Calculated properties

We ran PET-MAD-S 1.6 (machine-learned potential) on YSc4N5 (#166) and found that its incompressibility is 181 GPa.

We ran PET-OMat-S (machine-learned potential) on WMo3Ru12 (Pmm2) and found that its incompressibility is 251 GPa.

When rock salt VN (in the VC lattice) is calculated with PBEsol, the incompressibility is 304 GPa. As measured, VN (B1, Fm-3m) has a bulk modulus of 268 GPa (film on MgO substrate, may not reflect bulk value).

We ran MACE-MPA-0 (machine-learned potential) on RuCo2Ni (P3m1) and found that its incompressibility is 209 GPa.

When rock salt SrSe (#225) is calculated with PBEsol, the incompressibility is 45 GPa. Experiment gives it a bulk modulus of 46.7 GPa (298 K, isothermal).

We ran PBEsol on CuLa (#221) and found that its incompressibility is 59 GPa.

When SnTiS4 (#156) is calculated with MACE-MPA-0+D3(BJ) (machine-learned potential), the incompressibility is 46 GPa.

We ran PET-MAD-S 1.6 (machine-learned potential) on ZrWSe4 (Pc) and found that its incompressibility is 90 GPa.

We ran MACE-MPA-0 (machine-learned potential) on HgMgTm4S8 (#216) and found that its incompressibility is 63 GPa.

We ran r2SCAN+D3(BJ) on CdSnAs2 (P-4m2) and found that its incompressibility is 59 GPa.

When fluorite CdF2 is calculated with PET-OMAD-S (machine-learned potential), the incompressibility is 106 GPa. When it is measured, the bulk modulus is 105.4 GPa (adiabatic).

When AlGaAsSb (#160) is calculated with PET-OMat-S (machine-learned potential), the incompressibility is 55 GPa.